{"formula": "reduced-density amorphous SiO2", "case": "one Ar atom, lowest-energy interstitial site of one cell, centre 3.45 Å from the nearest pristine host atom, shortest contact with the host Ar···O 3.46 Å", "xc": "r2SCAN on r2SCAN+rVV10 geometries", "remark": "not checked against measurements; the glass is a bond-switching model", "solution energy (relative to the free gas, negative if bound) [eV]": -0.10}
{"formula": "Ti2CN", "sg": "#141", "case": "Ag_C, chemically ordered alloy", "xc": "PBEsol on r2SCAN geometries", "remark": "not checked against measurements", "dissolution energy of Ag with bulk Ag and diamond as reference states [eV]": 6.07}
{"formula": "HfAl2O5 (amorphous)", "case": "one He atom, lowest-energy interstitial site of one cell, centre 2.37 Å from the nearest pristine host atom, shortest contact with the host He···O 2.41 Å", "xc": "r2SCAN on r2SCAN+rVV10 geometries", "remark": "not checked against measurements; a learned potential made the glass", "solution energy (relative to the free gas, negative if bound) [eV]": 0.33}
{"formula": "OSG (SiCOH) with two methyl groups per three Si atoms (modeled as Si27C18O45H54)", "case": "one CH4 molecule, most stable location in one simulation box, center-to-nearest-atom distance in undisturbed glass: 3.05 Å, shortest H···H contact: 2.53 Å", "xc": "rev-vdW-DF2 on r2SCAN+rVV10 geometries", "remark": "not checked against measurements; the glass is a bond-switching model", "solution energy (relative to the free gas, negative if bound) [eV]": -0.25}
{"formula": "copper", "sg": "#225", "case": "Co_Cu", "xc": "PBEsol on r2SCAN geometries", "remark": "not checked against measurements", "heat of solution of Co from bulk cobalt [eV]": 0.70}
{"formula": "Ru atom added to borophosphosilicate glass (3 B : 2 P : 14 Si)", "case": "total charge -1, E_F halfway between the band edges, sample mean over cells with the metal at each cell's lowest-energy site", "xc": "PBEsol on r2SCAN geometries", "remark": "not checked against measurements; the glass is a bond-switching model", "heat of solution relative to bulk Ru [eV]": 5.64, "dissolution energy with respect to a free Ru atom [eV]": -2.13}
{"formula": "a-SiOₓ with x = 1.5 and one extra In atom", "case": "total charge +1, E_F halfway between the band edges, sample mean over cells with the metal at each cell's lowest-energy site", "xc": "DD-PBE0 on r2SCAN geometries", "remark": "not checked against measurements; the glass is a bond-switching model", "dissolution energy with respect to a free In atom [eV]": -1.09}
{"formula": "dititanium nitride", "sg": "#136", "case": "Pt_i", "xc": "PBEsol on r2SCAN geometries", "remark": "not checked against measurements", "heat of solution of Pt from bulk platinum [eV]": 3.71}
{"formula": "niobium nitride (Nb4N3)", "sg": "#139", "case": "Cu_Nb, lowest-energy inequivalent site, rich limits bounded by the elemental phases or spontaneous vacancy formation, competing compounds not considered", "xc": "PBEsol on r2SCAN geometries", "remark": "not checked against measurements", "Cu impurity formation energy in the Nb-rich limit, referenced to bulk Cu [eV]": 2.67, "Cu impurity formation energy in the N-rich limit, referenced to bulk Cu [eV]": 0.63}
{"formula": "tantalum carbide", "sg": "#225", "case": "Mo_Ta", "xc": "r²SCAN", "remark": "not checked against measurements", "heat of solution of molybdenum (references: bulk Mo and bulk Ta) [eV]": 1.61}
{"formula": "cobalt disilicide", "sg": "#225", "case": "Ta_Co", "xc": "optB86b-vdW on r2SCAN geometries", "remark": "not checked against measurements", "heat of solution of tantalum (references: bulk Ta and bulk Co) [eV]": 3.01}
{"formula": "an extra Ta atom in amorphous TaB2", "case": "relaxed from the largest voids, mean over sites", "xc": "r²SCAN", "remark": "not checked against measurements; a learned potential made the glass", "heat of solution relative to bulk Ta [eV]": -0.05}
{"formula": "AlN (amorphous)", "case": "one Kr atom, lowest-energy interstitial site of one cell, centre 2.5 Å from the nearest pristine host atom, shortest contact with the host Kr···Al 2.61 Å", "xc": "rev-vdW-DF2 on r2SCAN+rVV10 geometries", "remark": "not checked against measurements; a learned potential made the glass", "solution energy (relative to the free gas, negative if bound) [eV]": 2.49}
{"formula": "cobalt monosilicide", "sg": "#198", "case": "F_i, lowest-energy site, F coordinated by 2 Si and 2 Co, F from HF with H2 as by-product", "xc": "r2SCAN+rVV10 on rescaled r2SCAN geometries", "remark": "not checked against measurements", "solution energy without ZPE correction [eV]": 5.65, "zero-point-corrected dissolution energy (zero-point term from r²SCAN) [eV]": 5.61}
{"formula": "tantalum hemicarbide", "sg": "#164", "case": "W_Ta", "xc": "RPBE on r2SCAN geometries", "remark": "not checked against measurements", "heat of solution of tungsten (references: bulk W and bulk Ta) [eV]": 0.82}
{"formula": "TiC", "sg": "Fm-3m", "case": "Cu on Ti's site", "xc": "RPBE on r2SCAN geometries", "remark": "not checked against measurements", "heat of solution of copper (references: bulk Cu and bulk Ti) [eV]": 6.19}
{"formula": "cobalt interstitial in amorphous HfSiO4", "case": "total charge -1, E_F halfway between the band edges, sample mean over cells with the metal at each cell's lowest-energy site", "xc": "DD-PBE0 on r2SCAN geometries", "remark": "not checked against measurements; a learned potential made the glass; an electronic state is unsure; this method may prefer other sites", "dissolution energy with respect to a free Co atom [eV]": 0.92}
{"formula": "an extra Cu atom in amorphous SiBCN with 8% H", "case": "charge -1, Fermi level at mid-gap, mean over cells' lowest sites", "xc": "PBEsol on r2SCAN geometries", "remark": "not checked against measurements; the glass is a bond-switching model; the guest binds to a flaw of the glass in some cells; the glass settled further in some cells", "heat of solution relative to bulk Cu [eV]": 0.31, "dissolution energy with respect to a free Cu atom [eV]": -3.77}
{"formula": "niobium", "sg": "#229", "case": "Si_Nb", "xc": "optB86b-vdW on r2SCAN geometries", "remark": "not checked against measurements", "heat of solution of Si from bulk silicon [eV]": -1.06}
{"formula": "molybdenum phosphide", "sg": "#187", "case": "Ru_P", "xc": "RPBE on r2SCAN geometries", "remark": "not checked against measurements", "heat of solution of ruthenium (references: bulk Ru and bulk P) [eV]": 4.24}
{"formula": "lithium interstitial in amorphous Na2Si2O5", "case": "total charge +1, E_F halfway between the band edges, sample mean over cells with the metal at each cell's lowest-energy site", "xc": "PBEsol on r2SCAN geometries", "remark": "not checked against measurements; a learned potential made the glass", "heat of solution relative to bulk Li [eV]": -2.15, "dissolution energy with respect to a free Li atom [eV]": -3.83}
{"formula": "molybdenum monocarbide", "sg": "#187", "case": "Cu_Mo, rich limits from the elemental reference phases or the onset of spontaneous vacancy formation, neglecting secondary compound phases", "xc": "optB86b-vdW on r2SCAN geometries", "remark": "not checked against measurements", "Cu impurity formation energy in the Mo-rich limit, referenced to bulk Cu [eV]": 4.10, "Cu impurity formation energy in the C-rich limit, referenced to bulk Cu [eV]": 3.65}
{"formula": "platinum dialuminide", "sg": "#225", "case": "Cl_i, ground-state site, Cl source gas: Cl2", "xc": "PBEsol on rescaled r2SCAN geometries", "remark": "not checked against measurements; a lower, broken-up form of the interstitial isn't counted", "solution energy without ZPE correction [eV]": 2.07, "zero-point-corrected dissolution energy (zero-point term from r²SCAN) [eV]": 2.09}
{"formula": "a-SiN:H ([H] = 20 at.%, cell composition Si44N62H26)", "case": "one H2O molecule, most stable location in one simulation box, center-to-nearest-atom distance in undisturbed glass: 2.06 Å, shortest H···H contact: 1.69 Å", "xc": "r2SCAN+rVV10", "remark": "not checked against measurements; the glass is a bond-switching model; for the intact gas, which may also react with the glass", "solution energy (relative to the free gas, negative if bound) [eV]": -0.69, "E_sol(with ZPE) − E_sol(without ZPE) [eV]": 0.10}